Calculated properties

TaZr$_3$Sc$_3$N$_8$ [R$\bar{3}$m, rhombohedral]; r²SCAN; ρ: 6.35 g/cc; E$_{hull}$ (compound itself excluded from the hull): 34 meV/atom; E$_{coh}$: 6.92 eV per atom; density of states at the Fermi level: 0.15 per eV per atom
Sr$_2$AgSc$_2$Ge$_2$VO$_{12}$ [I4$_1$/acd, tetragonal]; r²SCAN; ρ: 4.83 g/cc; E$_{hull}$ (compound itself excluded from the hull): 18 meV/atom; E$_{coh}$: 5.77 eV per atom
AlVO4 [R-3]; r2SCAN+rVV10; ρ: 3.36 g/cc; E$_{hull}$ (compound itself excluded from the hull): 111 meV/atom; E$_{coh}$: 6.11 eV per atom
MgGa2GeN4 [I-42m]; r2SCAN+rVV10; ρ: 5.28 g/cc; E$_{hull}$ (compound itself excluded from the hull): 23 meV/atom; E$_{coh}$: 4.60 eV per atom
ThCu$_6$O$_8$ [Fm$\bar{3}$m, cubic]; r2SCAN+U; ρ: 5.88 g/cc; E$_{hull}$ (compound itself excluded from the hull): 120 meV/atom
Al$_2$HgTe$_4$ [I$\bar{4}$, tetragonal]; r2SCAN+rVV10; ρ: 5.65 g/cc; E$_{hull}$ (compound itself excluded from the hull): -28 meV/atom; E$_{coh}$: 3.06 eV per atom; vs experiment: density = 5.81 g/cm³ (defect chalcopyrite (uncertain))
Pd$_7$Mn [Fm$\bar{3}$m, cubic]; r²SCAN; ρ: 11.12 g/cc; E$_{hull}$ (compound itself excluded from the hull): -1 meV/atom; E$_{coh}$: 4.18 eV per atom
Hf$_3$B$_2$C$_2$ [R$\bar{3}$m, rhombohedral]; r²SCAN; ρ: 12.08 g/cc; E$_{hull}$ (compound itself excluded from the hull): 36 meV/atom; E$_{coh}$: 7.75 eV per atom; density of states at the Fermi level: 0.15 per eV per atom